Calculated properties

The removal of one surface atom as SiH3(g) on initially bare 4H-SiC(11-20), after adsorbing 29.8 H per nm² (1.07 nm² cell) was studied in r2SCAN+rVV10 (remark: not checked against measurements; a rebuilt layer, which a real surface needn't reach; an upper bound), where its removal energy of the most easily removed site found, with surface species providing any ligands equals 3.75 eV.

The removal of one surface atom as GeCl4(g) on Ge(111), each top Ge atom capped by one H, after adsorption of 3.2 HCl nm⁻² (1.25 nm² cell) was studied in RPBE//r2SCAN+rVV10 (remark: not checked against measurements; a rebuilt layer, which a real surface needn't reach; an upper bound), where its removal energy of the most easily removed site found, with surface species providing any ligands equals 1.85 eV.